- HfSnZr2S8 (hafnium tin zirconium sulfide) [#10]: rev-vdW-DF2 volume 22.5 Å³ per atom
- ordered Mg0.5Zn0.5O [#115], neutral oxygen self-interstitial, 32-atom cell: PBE largest shift of a host atom 0.775 Å
- (0 1 0)-oriented FeB-type YNi surface [#62], 8.1 Å film: PBEsol surface energy 1.44 J/m²
- RhNiAl2 [P4/mmm], (110) surface, 10.4 Å film: optB88-vdW work function 4.70 eV
- (0 0 1)-oriented orthorhombic perovskite SrZrO3 surface [#62], 11.7 Å film: PBE mean distance to the nearest neighbour 2.132 Å, distance between the film's outermost nuclei 10.59 Å, shortest distance between two atoms 1.935 Å
- SnGe5 (tin germanide) [#156], (11-20) surface plane, 8.4 Å film, hydrogen-capped: rev-vdW-DF2 computed band gap 0.68 eV
- ordered SrHf0.5Ti0.5O3 [#87]: MACE-MPA-0+D3(BJ) (machine-learned potential) formation energy -3.51 eV per atom
- Cs2CdCl3F [I4mm]: LDA hole mass (harmonic mean over directions) 0.935 m_e
- C1 Si2 Sn1 [#122]: MACE-MPA-0 (machine-learned potential) shear modulus (Hill average) 17.78 GPa, Young's modulus (Hill average) 49.96 GPa, elastic constant C11 104.8 GPa, elastic constant C12 87.37 GPa, elastic constant C13 79.91 GPa, elastic constant C33 91.66 GPa
- SrRuO3 (strontium ruthenium oxide) [#63], neutral ruthenium monovacancy, 30-atom cell: PBE density of states within about 0.4 eV of the Fermi level 0.733 states/eV per atom
- RuFe2Ni intermetallic [#123], (1 1 0) surface plane, 8.4 Å film: PW91 (remark: doubtful: the cells may differ in a second way, such as a distortion that only some of them made, so their differences needn't come from the stated change) net magnetic moment 1.22 μB per atom
- PtAu3Ag intermetallic [#1]: PBEsol density 18.05 g/cm³, mean distance to the nearest neighbour 2.818 Å, lattice constant a 4.947 Å, lattice constant b 5.697 Å, lattice constant c 6.391 Å, mean distance from Au to its 12 nearest neighbours 2.855 Å
- ordered Hf0.25Ti0.75N [#47], phosphorus on the nitrogen site (site 2 of 3), 25% P: r2SCAN density of states within about 0.4 eV of the Fermi level 0.449 states/eV per atom
- Al1 Ga4 In1 S3 Se3 [#8]: r2SCAN+D3(BJ) volume 23.8 Å³ per atom
- ordered K0.5Li0.5Ta0.5Nb0.5O3 [#146]: r2SCAN (remark: doubtful: it includes the strain energy of another functional's geometry) formation energy -2.77 eV per atom
- MoW2Sn6 [C222]: LDA formation energy 0.31 eV per atom